First-principles data

DFT (r2SCAN) gives trigonal ZnGa<sub>8</sub>Al<sub>6</sub> [P-3] an Im ε<sub>inter</sub> at ħω = 3 eV of 13 and an Im ε<sub>inter</sub> at ħω = 5 eV of 2.5.
DFT (r2SCAN) predicts that orthorhombic La<sub>2</sub>Pd<sub>2</sub>Cu [Immm] (remark: metallic, and in good metals electrons carry most of the heat) has a ratio of bulk to shear moduli (K/G) of 4.59, a v<sub>l</sub> of 3.59 km/s, a shear sound velocity of 1.47 km/s, an average sound speed v<sub>avg</sub> of 1.67 km/s, a θ<sub>D</sub> of 177 K and a κ<sub>min</sub> of 0.46 W/(m·K).